crystal, symmetry, system, method, remark, result, measured
layered hexagonal aluminium nitride, -, +2.4% uniaxial strain along [0001], PBE, -, mean electronic relative permittivity 4.704; long-wavelength refractive index (mean over directions) 2.169; birefringence (extraordinary less ordinary index) 0.148, "unstrained AlN (P63mc): electronic permittivity = 4.6, refractive index = 2.2"
HfSn3O8, Pmmm, +4.5% biaxial strain in the (010) plane, PBEsol, doubtful, mean electronic relative permittivity 5.095; long-wavelength refractive index (mean over directions) 2.257, -
zinc-blende CdTe, F-43m, +0.5% uniaxial strain along [111], PBEsol, doubtful, mean electronic relative permittivity 9.552; long-wavelength refractive index (mean over directions) 3.091, "CdTe (F-43m): electronic permittivity = 7.3 (single crystal, 293 K, polished on cloth, infrared reflectivity); unstrained CdTe (F-43m): refractive index = 2.8 (single crystal)"
erniggliite (Tl₂As₂SnS₆), -, -, PBE, doubtful, mean electronic relative permittivity 8.162; long-wavelength refractive index (mean over directions) 2.857, -